First-principles data

| formula | system | theory | remark | segregation energy from the film's middle (negative if favorable) [eV per Zr] |
|---|---|---|---|---|
| a free-standing (100) film of 6 cation layers cut from polar orthorhombic (Pca21) HfO2 | polar axis c, 1×2 cell, bare, doped with 1 Zr for Hf per 51 Å² cell, dopants in the outermost cation layer | one-shot HSE06 on r2SCAN+rVV10 orbitals and geometries | the same calculation in r2SCAN+rVV10 missed its lab check | -0.107 |